Crystal; Symmetry; Functional; Volume [Å³ per atom]
Mo2Te3; C2/c; r2SCAN+rVV10; 28.0
Ba6Si; P2_1/m; r2SCAN; 54.8